## AlIn5As2P4 (Pmm2, orthorhombic)
GGA-PBEsol results
speed of sound (longitudinal, polycrystalline): 4.779 km s⁻¹
transverse sound velocity vt of the polycrystalline aggregate: 2.607 km s⁻¹
θD^el: 294.6 K

## Sn2GeN4 (P21/m, monoclinic)
GGA-PBEsol results
speed of sound (longitudinal, polycrystalline): 5.772 km s⁻¹
transverse sound velocity vt of the polycrystalline aggregate: 2.677 km s⁻¹
θD^el: 362.7 K

## Ga2InAl3Sb6 (P1, triclinic)
PET-OMAD-S (machine-learned potential) results
speed of sound (longitudinal, polycrystalline): 4.063 km s⁻¹
transverse sound velocity vt of the polycrystalline aggregate: 2.237 km s⁻¹
θD^el: 239.7 K

## Ga6In6As2PSb9 (P1, triclinic)
PET-MAD-S 1.6+D3(BJ) (machine-learned potential) results
speed of sound (longitudinal, polycrystalline): 3.922 km s⁻¹
transverse sound velocity vt of the polycrystalline aggregate: 2.186 km s⁻¹
θD^el: 234.6 K